First-principles data

amorphous oxide with a metal composition of In:Ga:Zn = 4:1:1, O atom (bonded to 4 In; 3.32 Å from the defect) at interstitial H (charge -1; as a hydroxyl; nearest metals In at 2.6 Å, In at 2.6 Å, In at 2.7 Å, Ga at 3.1 Å and In at 3.1 Å) / r2SCAN (remark: not checked against measurements; a learned potential made the glass; metals trap two of the electrons, and in HSE06 such forms are almost never as stable as charge +1; includes a lasting rearrangement of the glass; without the cell's charged background, about 0.2 eV higher per unit of positive charge; with the core hole its sign may differ) / initial-state O 1s core-level binding energy shift relative to the O average in the defect-free film: -0.20 eV / O 1s BE shift (initial state only, same atom, defective minus pristine): 0.18 eV
gaseous SF3, name: sulfur trifluoride / binary-encounter-Bethe (BEB) theory on G0W0 levels//ωB97X-D3(BJ) (remark: not checked against measurements) / electron-impact ionisation rate coefficient for Maxwellian electrons at kT = 2 eV: 3.3e-17 m³/s / electron-impact ionisation rate coefficient for Maxwellian electrons at kT = 3 eV: 4.2e-16 m³/s / electron-impact ionisation rate coefficient for Maxwellian electrons at kT = 5 eV: 4e-15 m³/s / electron-impact ionisation rate coefficient for Maxwellian electrons at kT = 10 eV: 2.9e-14 m³/s
rutile SnO₂, Ru(Sn) center, charge +1, spin 3/2, about D2h symmetry / DD-PBE0 on HSE06 geometries / total net spin on oxygen atoms: 0.80 electrons / total net spin on ruthenium atoms: 2.17 electrons / total net spin on tin atoms: 0.04 electrons
ZnO, S(O) center, charge +1, spin 1/2, about C1 symmetry, nucleus: Zn with 3 O at 1.93 to 1.94 Å and 1 S at 2.28 Å, 2.28 Å from the atom with the most spin, the higher in isotropic coupling's size of 2 such / r2SCAN on HSE06 geometries (remark: this charge is never the stable one; not fully relaxed; probably depends on the cell's size; sensitive to the k-mesh; the isotropic part lacks core polarization) / isotropic hyperfine coupling constant of ⁶⁷Zn: -9.42 MHz / axial component (A∥ − A_iso)/2 of the ⁶⁷Zn hyperfine tensor: 1.78 MHz
breaking in water of the silicon–oxygen bond of SiF₃-OSiH₃, a cluster mimicking SiO₂, by NH₂OH binding through its own oxygen, plus 3 explicit H2O, etchant conc. 1 M, proceeding associatively / PBE0-D3(BJ)/SMD//B3LYP-D4 (remark: this method missed its lab check) / free energy of adduct intermediate IM3 with respect to the isolated reactants at 25 °C: -5.8 kJ mol⁻¹ / free energy of the adduct INT4 relative to the isolated reactants at 25 °C: 21.8 kJ mol⁻¹ / Gibbs free energy of the fifth intermediate (adduct) relative to the separated reactants at 25 °C: 15.8 kJ mol⁻¹ / ΔG(TS6, Si–O cleavage) vs. separated reactants at 25 °C: 22.2 kJ mol⁻¹ / Gibbs free energy of the product complex relative to the separated reactants at 25 °C: -6.9 kJ mol⁻¹
amorphous oxide with a metal composition of In:Ga:Zn = 1:3:2, O atom (neighbours Ga at 1.85 Å (which has 4 O), Ga at 1.87 Å (4 O), In at 2.13 Å (5 O)), no defects, quench #7, broadening = 1 eV, energy calibrated to expt. ZnO peak / r2SCAN with a full core hole (remark: such values missed their lab check; a learned potential made the glass) / O K-edge XAS peak position (5th of 5 peaks): 542.8 eV
reaction CCHCHCHCC* + O* → CCCHCHCC* + OH* on the Ir(100) surface / r2SCAN+rVV10//rev-vdW-DF2 (remark: the same calculation in rev-vdW-DF2 missed its lab check) / activation barrier from reactants adsorbed at infinite separation: 1.78 eV
hexagonal La2O3 (P-3m1), Al on La's site next to interstitial H, charge -1, atom: O with 1 Al at 1.79 Å and 3 La at 2.54 to 2.65 Å, 1.8 Å from the defect / r2SCAN / O Bader charge q (ground state): -1.53 e / defect-induced change in the Bader charge on oxygen: -0.17 e
AlN, Be(Al)–V(Al) center, overall spin moment 0 μB when the defect charge is -2, 1 μB when it is -3 / HSE06 (remark: the spin is unsure; may be a broken-symmetry spin state; the pair isn't bound at some charges; the carrier's state changes on the way, so the curve is extrapolated; such barriers missed their lab check, and real ones can be far lower) / ΔEb for e⁻ capture (Marcus), initial charge state -2: 1.35 eV
a-SiC:H (42 at.% H, Si₄₀C₄₄H₆₀), reaction Si-H + HBr → Si-Br + H2 of one molecule with one Si-H bond, one typical site, r(Si–H) = 1.49 Å, CN of attacked Si = 2 H + 2 C, CN of leaving H = 1 Si / r2SCAN+rVV10 (remark: this method missed its lab check on reaction energies; the glass is a bond-switching model) / reaction energy ΔE (from the isolated molecule and bare glass, byproduct released as gas, negative if favorable): -0.08 eV
second transition state for Sn–O bond cleavage in Sn(OH)F₂-OSn(OH)₃ (SnO₂ cluster model) by HCl in aqueous solution, 3 further explicit waters, etchant at 1 mol/L, its parts already together, a path on which the metal first binds the new group; at this point: Sn-O breaks / ωB97M-V/SMD//B3LYP-D4 / WBI(Sn–O_leaving): 0.05 / intrinsic atomic orbital partial charge on the central tin atom: 1.91 e / IAO charge on the leaving O: -0.93 e
decomposition of AlH(CH₃)₂* to Al(CH₃)₂* + H* over Al/Sc-terminated Al₃Sc(111) in the presence of preadsorbed atomic chlorine (8.6 atoms/nm²), simulation cell of 1.16 nm² in the surface plane / r2SCAN+rVV10//rev-vdW-DF2 (remark: the same calculation in rev-vdW-DF2 missed its lab check on clean surfaces' barriers; the saddle has no imaginary mode on a rigid slab; the layer rearranges into a higher form than its reference, and a lower one may exist; it binds differently on the clean surface) / TS energy shift, covered minus clean surface, gas-referenced: 0.44 eV
C₆H₅O₃⁻ binding to [Ce(H₂O)₈]³⁺ in water to give [Ce(C₆H₅O₃)(H₂O)₆]²⁺ with release of 2 H₂O, ligand, in any protonation state: maltolate / PBE0-D3(BJ)/SMD//B3LYP-D4 with 12 explicit outer waters (remark: the same calculation in ωB97M-V/SMD missed its lab check; the method's mean absolute error on like measurements is 3.3 log units) / common logarithm of the equilibrium binding constant at 25 °C: 10.6
Ge(111), with one H on each top Ge atom, etch step (*Ge)SiH2(OH) + HF(g) + H2O(g) → *GeH + H2O(g) + SiH2F(OH)(g) (HF breaking the last Si-Ge back bond, with H2O as the proton's relay), 1.25 nm² cell / HSE06-D3(BJ)//r2SCAN+rVV10 with a CCSD(T) cluster correction (remark: not checked against measurements) / energy of co-adsorption of both molecules prior to reaction (exothermic negative): -0.80 eV / ΣE(isolated products) − ΣE(isolated reactants): -1.08 eV / reaction energy from separated reactants to adsorbed products: -1.52 eV / E_des (both gaseous products together): 0.44 eV
4H-SiC (P63mc), B on C's site next to a vacancy of C, on the quasi-cubic site of C and the quasi-cubic site of C, net spin 0 μB at charge +1 and 1 μB at charge 0 / HSE06 / (+/0) CTL above the VBM: 1.95 eV / donor ionization energy (+/0): 1.19 eV
MoS₂ (P6₃/mmc), 2H structure, (10-10)[-12-10] shear strain applied, other strain components free to relax / r2SCAN+rVV10 (remark: past the first instability in r2SCAN+rVV10) / volume strain εV under 17.5% applied shear strain: 1.0 % / volume strain εV under 21% applied shear strain: 1.1 % / volume strain εV under 24.5% applied shear strain: 0.6 %
W(110)/wz-Al₀.₆₇Sc₀.₃₃N(0001)/W(110) heterostructure under short-circuit conditions, 8 cation planes thick, ordered alloy with zigzag chains of the rarer cation, bcc W strained to fit the film, abrupt single-domain model, with 2/3 N added for each outermost cation at its top interface, polarized away from the top interface, planes counted from the interface that the polarization points away from / r2SCAN+rVV10 (remark: not checked against measurements; an electrode reconstructed) / local density of states at the Fermi energy in cation plane 7: 0.0097 per eV per cation / local density of states at the Fermi energy in cation plane 8: 0.043 per eV per cation
Ag at the Σ3 (112) symmetric tilt boundary with a [1-10] tilt axis in fcc rhodium, occupying Rh lattice sites, 2.83 solutes per nm² / r2SCAN / shortest silver-rhodium distance: 2.68 Å / Q_Bader of solute Ag: 0.10 e / expansion normal to the boundary relative to the clean boundary: 0.06 Å
gas-phase abstraction Ir(acac)(cod) + CH3 → Ir(cyclo[CH2CH2CHCHCH2CHCHCH])(acac) + CH4, acac: acetylacetonate, cod: 1,5-cyclooctadiene / PBE0-D3(BJ)//ωB97X-D3(BJ) (remark: the same calculation in ωB97M-V missed its lab check on transition metals' reaction enthalpies) / ΔrH(298 K): -59.4 kJ mol⁻¹
bare tetragonal SrTiO3(001), SrO-ended, etch step SOCl2(g) → Cl (on 4 Sr) + SOCl (on 1 O and 3 Sr), with the surface's Ti-O, Sr-O, Sr-O and Sr-O parted (SOCl2 breaking its S-Cl bond), 1.21 nm² cell / r2SCAN+rVV10 (remark: the path starts from an adduct; the saddle covers only a later part of the step; the saddle may be that of another motion) / change in activation energy on including zero-point energy, with the barrier taken from the path's initial configuration: 0.00 eV
a 5-atom In cluster on α-cristobalite SiO2(101) with 2.4 OSiMe3 and 2.4 OH per nm², unreacted with the surface / r2SCAN+rVV10 (remark: this method missed its lab check; may include a change of the surface itself; an atom lies within the surface; rests on an intact structure that is metastable against reacting with the surface; the flat form may be barely stable, or a saddle) / energy difference between heaped or upright and flat-lying structures (former minus latter): -0.41 eV
bare (001) surface of monoclinic HfO₂, surface Hf atom (bonded to 6 O, and to Cl of the adsorbate; 1.0 Å below the adsorbate-free surface's top heavy atom) beside reacted Si2Cl6 (split into Cl4Si2 (on O) and 2 × Cl (on Hf)), adsorption density 0.95 nm⁻² / r2SCAN+rVV10 (remark: the surface is metastable, as it has a lower form; other products may be lower) / distance from Hf to its nearest bonded O neighbour: 1.96 Å / longest Hf–O bond: 2.36 Å / r(Hf_surf–Cl_ads): 2.54 Å
Zn_ad on free-standing ML 2H-WSe₂ / r2SCAN+rVV10 with spin–orbit coupling (remark: such values missed their lab check) / (+/0) CTL above the VBM: -0.55 eV / donor ionization energy (+/0): 1.96 eV / vacuum-referenced (+1/0) charge transition level: -5.63 eV
α-BeO, B(Be)–Hᵢ center, charge 0, Cs symmetry, local vibrational mode: the 3rd highest of 3, a bend or wag of H across its bond to B / r2SCAN / harmonic vibrational frequency: 1674 cm-1 / ω_harm (defect H → D): 1220 cm-1 / harmonic frequency ω with an O atom 1.51 Å away from the defect's B labeled as ¹⁸O instead of ¹⁶O: 1671 cm-1
H-terminated Si(110) (one H per surface Si atom), band of the rock of CH3 bonded to Si (mixed with the antisymmetric Si-C stretch of CH3 bonded to Si; the 2nd highest in wavenumber of 3 such; 2 modes per cell) at the reacting site after the step Si-H* + SiMe3(NMe2) → Si-SiMe3* + HNMe2, lateral cell size 1.3 nm² / r2SCAN+rVV10 (remark: not checked against measurements; the product may have lower forms) / integrated IR absorption intensity per cell, polarised along the surface normal: 0.1 km/mol
zinc-blende AlAs (F-43m), O on As's site next to interstitial H, charge +2, Cs symmetry, local vibrational mode: the 4th highest of 7 / r2SCAN / harmonic vibrational frequency: 469 cm-1 / ω_harm (defect H → D): 463 cm-1 / harmonic vibrational frequency with ¹⁸O substituted for ¹⁶O at the defect O atom: 451 cm-1
amorphous oxide with a metal composition of In:Ga:Zn = 2:3:1, O atom (neighbours Ga at 1.81 Å (which has 4 O), Ga at 1.97 Å (6 O), In at 2.16 Å (6 O)), undefected host, quenched structure no. 4 / LAK ΔSCF on r2SCAN geometries (remark: not checked against measurements; a learned potential made the glass) / O 1s XPS binding energy shift vs. the mean over O atoms in the defect-free film: -0.47 eV
H₃PO₄-induced Sc–O bond scission in Sc(OH)₂(H₂O)-OSi(OH)₃ (a cluster representing scandium silicate) in water, 3 added explicit waters, c(etchant) = 1 mol/L, via initial addition of the new group to the metal / ωB97M-V/SMD//B3LYP-D4 (remark: this method missed its lab check; includes the metal's uptake of water; the metal may hold too few waters; forms with a further bridge, which can be much lower, were left out) / electronic energy of the reactant complex relative to the isolated reactants: -179.5 kJ mol⁻¹ / ΔE_elec of TS1 (Sc-O formation) vs. separated reactants: -160.8 kJ mol⁻¹ / relative electronic energy of IM1 with the bond uncleaved and a new non-water group on the metal center (separated reactants as zero): -208.3 kJ mol⁻¹ / electronic energy ΔE of the second TS (transfer of H) measured from the separated reactants: -160.3 kJ mol⁻¹ / ΔEel of INT2 vs. separated reactants (scissile bond intact, new non-aqua ligand on the metal): -175.2 kJ mol⁻¹ / relative electronic energy of TS3 (Sc-O scission, separated reactants set to zero): -158.3 kJ mol⁻¹
amorphous InGaZnO₄ surface with OH at an areal density of 6.9 nm⁻², surface Zn atom (bonded to 4 O; 2.6 Å below the adsorbate-free surface's top heavy atom) beside the adsorbed product of the step O-H* + O-ZrCl3* → (O)2ZrCl2* + HCl (earlier: ZrCl4 binds at O-H and loses Cl as HCl), adsorption density 0.86 nm⁻² / PBEsol ΔSCF on r2SCAN+rVV10 geometries (remark: its lab check passed, but had no case like this; one small patch, and a learned potential made the glass; the surface is metastable, as it has a lower form; its calibration, in a metal, may not carry over; the product may have lower forms) / Zn 2p3/2 BE (vs. E_vac of the adsorbate-free surface, one-point calibration to experiment): 1025.94 eV
Lu-substituted ZnO (P63mc, Zn-site dopant fraction 1.39%, dopant density 5.9×10²⁰ cm⁻³), periodic neutral impurities, r2SCAN lattice of the undoped host, spin-orbit coupling neglected / TASK on r2SCAN geometries (remark: not checked against measurements) / band velocity at the Fermi surface normalized to the undoped band's (corrected for the dopant array's band folding): 1 / spectral weight of the unfolded band at the Fermi surface: 99 % / relative Lu weight in the band's Fermi-surface states: 0.7 % / host band weight on the substitution site before doping (at the Fermi surface): 0.7 %
zircon-type HfSiO₄, La(Hf)–V(O) center, charge -2, spin 1/2, about Cs symmetry, nucleus: Si with 3 O at 1.70 to 1.72 Å, 2.99 Å from the atom with the most spin / r2SCAN on HSE06 geometries / site spin magnetisation (Voronoi-cell integration): 0.131 electrons
Co/Ag(100), single adatom at a close-packed step / PBEsol / energy at the lower step edge relative to the terrace: -0.377 eV